* HfZrO4 (Pc), La on Zr's site, polar orthorhombic phase, Hf and Zr in alternate (001) planes, charge +2, spin 3/2, about C1 symmetry, nucleus: Hf with 7 O at 2.02 to 2.32 Å, 5.11 Å from the atom with the most spin: PBEsol on HSE06 geometries (remark: a lower, rearranged state exists; the ground state is unsure; the defect's images may have set the spin's place) integrated spin magnetization in the atom's Voronoi volume -0.007 electrons
* monoclinic HfO2, Ru_i, charge +1, spin 1/2, about Ci symmetry, nucleus: Ru with 4 O at 2.06 to 2.07 Å and 2 Hf at 2.52 Å, part of the defect and with the most spin: DD-PBE0 on HSE06 geometries integrated spin magnetization in the atom's Voronoi volume 0.853 electrons
* monoclinic ZrO2, (H_i + H_i) complex, charge -1, spin 1/2, about C1 symmetry, nucleus: Zr with 7 O at 2.08 to 2.26 Å, 3.24 Å from the atom with the most spin: PBEsol on HSE06 geometries (remark: this charge is never the stable one) integrated spin magnetization in the atom's Voronoi volume 0.124 electrons
* 4H-SiC, Mn_Si, 4H polytype, charge -1, spin 2, on the quasi-cubic site of Si, about Cs symmetry, nucleus: Si with 4 C at 1.87 to 1.90 Å, 3.05 Å from the atom with the most spin: DD-PBE0 on HSE06 geometries integrated spin magnetization in the atom's Voronoi volume 0.005 electrons
* Si, Ag_Si, charge -1, spin 1, about C3v symmetry, nucleus: Si with 4 Si at 2.35 to 2.36 Å, 3.85 Å from the atom with the most spin, mean of 6 alike: HSE06 (remark: the ground state is unsure) integrated spin magnetization in the atom's Voronoi volume 0.037 electrons, l = 0 projected spin population in the atom's PAW sphere 0.001 electrons, net p-electron spin within the atom's projector augmented-wave sphere 0.008 electrons, d contribution to the site's PAW-sphere spin magnetisation 0.004 electrons
* Ge, (V_Ge + V_Ge) complex, at the measured lattice, charge -2, spin 1, about C2h symmetry, nucleus: Ge with 4 Ge at 2.45 to 2.46 Å, 6.19 Å from the atom with the most spin, mean of 4 alike: DD-PBE0 on HSE06 geometries (remark: the ground state is unsure; probably depends on the cell's size) integrated spin magnetization in the atom's Voronoi volume 0.013 electrons
* α-quartz SiO2, (O_i + P_Si) complex, charge 0, spin 1/2, about C2 symmetry, nucleus: Si with 4 O at 1.61 Å, 3.39 Å from the atom with the most spin: DD-PBE0 on HSE06 geometries integrated spin magnetization in the atom's Voronoi volume 0.000 electrons
* sapphire (Al2O3), (N_O + C_O) complex, charge +1, spin 1, about C1 symmetry, nucleus: Al with 5 O at 1.86 to 1.99 Å and 1 C at 2.02 Å, 2.02 Å from the atom with the most spin: r2SCAN on HSE06 geometries (remark: the ground state is unsure) integrated spin magnetization in the atom's Voronoi volume 0.073 electrons
* alpha-quartz GeO2, V_Ge, charge -1, spin 1/2, about C1 symmetry, nucleus: Ge with 4 O at 1.73 to 1.74 Å, 4.42 Å from the atom with the most spin: PBEsol on HSE06 geometries (remark: this charge is never the stable one; another electronic state than HSE06's) integrated spin magnetization in the atom's Voronoi volume 0.000 electrons
* beta-Si3N4, (P_Si + C_N) complex, charge -1, spin 1/2, on the N site with 3 Si at a mean 1.74 Å, about Cs symmetry, nucleus: Si with 4 N at 1.71 to 1.75 Å, 2.91 Å from the atom with the most spin, mean of 2 alike: PBEsol on HSE06 geometries (remark: this charge is never the stable one) integrated spin magnetization in the atom's Voronoi volume 0.012 electrons
* zincblende Si0.5Ge0.5, (O_i + H_i) complex, an ordered alloy, charge 0, spin 1/2, about Cs symmetry, nucleus: Si with 4 Ge at 2.40 Å, 6.0 Å from the atom with the most spin, mean of 2 alike: HSE06 (remark: this charge is never the stable one) integrated spin magnetization in the atom's Voronoi volume 0.016 electrons, l = 0 projected spin population in the atom's PAW sphere 0.002 electrons, net p-electron spin within the atom's projector augmented-wave sphere 0.006 electrons
* bixbyite In2O3 (Ia-3, No. 206), (O_i + Si_In) complex, charge +2, spin 1/2, on the In site with 6 O at a mean 2.19 Å, about C1 symmetry, nucleus: O with 1 Si at 1.77 Å and 2 In at 2.21 to 2.25 Å, 2.36 Å from the atom with the most spin: r2SCAN on HSE06 geometries integrated spin magnetization in the atom's Voronoi volume 0.103 electrons
* InP, P_i, charge 0, spin 1/2, about Cs symmetry, nucleus: In with 4 P at 2.45 to 2.60 Å, 2.45 Å from the atom with the most spin: DD-PBE0 on HSE06 geometries integrated spin magnetization in the atom's Voronoi volume 0.009 electrons
* β-Ga2O3 (C2/m, No. 12), Cu_Ga, charge 0, spin 1, on the Ga site with 6 O at a mean 2.00 Å, about Cs symmetry, nucleus: O with 3 Ga at 1.87 to 2.08 Å and 1 Cu at 1.98 Å, 1.98 Å from the atom with the most spin: r2SCAN on HSE06 geometries integrated spin magnetization in the atom's Voronoi volume 0.153 electrons
* Si2N2O (Cmc21), C on N's site next to a vacancy of O, charge +2, spin 1/2, about C1 symmetry, nucleus: Si with 1 O at 1.62 Å, 2 N at 1.72 Å and 1 C at 1.81 Å, 1.81 Å from the atom with the most spin: DD-PBE0 on HSE06 geometries integrated spin magnetization in the atom's Voronoi volume 0.014 electrons
* HfSiO4 (I4_1/amd, No. 141), Si_Hf, charge +1, spin 1/2, about C1 symmetry, nucleus: Si with 5 O at 1.74 to 1.87 Å and 1 Si at 2.54 Å, part of the defect, 3.05 Å from the atom with the most spin: HSE06 (remark: a lower, rearranged state exists) integrated spin magnetization in the atom's Voronoi volume -0.002 electrons
* InGaZnO4 (P2/m, No. 10), (V_Ga + Si_Ga) complex, Ga and Zn ordered in rows, charge -1, spin 1/2, about C1 symmetry, nucleus: Si with 4 O at 1.60 to 1.68 Å, part of the defect, 5.35 Å from the atom with the most spin: DD-PBE0 on HSE06 geometries (remark: this charge is never the stable one) integrated spin magnetization in the atom's Voronoi volume 0.000 electrons
* GaAs, (V_Ga + O_As) complex, charge -1, spin 1/2, about Cs symmetry, nucleus: As with 4 Ga at 2.45 to 2.47 Å, 4.16 Å from the atom with the most spin, mean of 2 alike, the higher in isotropic coupling's size of 2 such: PBEsol on HSE06 geometries integrated spin magnetization in the atom's Voronoi volume 0.026 electrons
* ZnO, (V_Zn + Cu_Zn) complex, charge -2, spin 1/2, about Cs symmetry, nucleus: O with 4 Zn at 1.96 to 1.99 Å, 4.87 Å from the atom with the most spin, mean of 2 alike: r2SCAN on HSE06 geometries integrated spin magnetization in the atom's Voronoi volume 0.003 electrons
* GaP, (V_P + V_Ga) complex, charge +1, spin 1/2, about Cs symmetry, nucleus: Ga with 4 P at 2.34 to 2.38 Å, 2.35 Å from the atom with the most spin, mean of 2 alike: DD-PBE0 on HSE06 geometries integrated spin magnetization in the atom's Voronoi volume 0.015 electrons